At the DFT-PBEsol level, the band of the antisymmetric Si-O stretch of O bonded to two Si (one mode per cell) at the reacting site after the step O-H* + SiH2I2 → O-SiH2I* + HI on amorphous SiO₂ surface model (OH coverage = 4.1 nm⁻²) (lateral cell size 1.5 nm²) (remark: one small patch, and a learned potential made the glass; the product may have lower forms) shows an average bond length for the stretching mode of 1.624 Å.

According to rev-vdW-DF2, the band of the Ge-H stretch of GeH bonded to Ge and two Si (one mode per cell) at the reacting site after the step SbH3(g) → SbH2* + H* (at the two atoms of one dimer (bare Ge and bare Ge)) on H/Si(001)-(2×1) (fully covered apart from the reacting sites) (lateral cell size 2.4 nm²) (remark: the product may have lower forms) has an average bond length for the stretching mode of 1.555 Å.